{"compound": "pristine Co(0001)", "system": "surface Co atom (bonded to 9 Co, and to N of the adsorbate; 0.1 Å above the adsorbate-free surface's top heavy atom; one of 3 alike) beside the adsorbed product of the step Ti(NMe2)4 → Ti(NMe2)3* + NMe2*, surface coverage 1.19 nm⁻²", "method": "PBEsol ΔSCF on r2SCAN+rVV10 geometries", "remark": "its lab check passed, but had no case like this; the product may have lower forms; about the mean of a spin-split line", "Co 2p3/2 relative binding energy (substrate line set to zero) [eV]": -0.09}